Calculated properties

| compound | system | theory | remark | transition-state energy relative to the gas-phase reactant [eV] |
|---|---|---|---|---|
| decomposition of surface-bound CH3CH(CH3)OH to surface-bound CH3C(CH3)OH and H on Rh(111) with 3.0 coadsorbed PF3 per nm² | 1.01 nm² cell | optB88-vdW//rev-vdW-DF2 | the same calculation in rev-vdW-DF2 missed its lab check on clean surfaces' barriers; any barrier to entering the layer is left out | -0.24 |
| (CH3)3CNH2* → CH3C(CH2)(CH3)NH2* + H* on Cp-precovered Ir(111) (1.9 Cp/nm²) | 1.61 nm² cell | optB88-vdW//rev-vdW-DF2 | the same calculation in rev-vdW-DF2 missed its lab check on clean surfaces' barriers; the layer has a lower arrangement that the search missed; any barrier to entering the layer is left out | -0.42 |
| decomposition of surface-bound N2H4 to surface-bound NH2NH and H on Mo(110) with 2.7 coadsorbed N(CH3)2 per nm² | 1.12 nm² cell | rev-vdW-DF2 | this method missed its lab check on clean surfaces' barriers; any barrier to entering the layer is left out | -0.94 |